Simulation summary

La2Zn7Al (P-4m2) | r2SCAN | E_f: -0.41 eV atom⁻¹
Al3GaN4 (Pm) | HSE06+D3 | E_f: -1.36 eV atom⁻¹